DFT results

[PBE] LaIr3Si2 (P6/mmm): bulk modulus B0 = 197 GPa
[PBE] Ni8As (I4/mmm): bulk modulus B0 = 190 GPa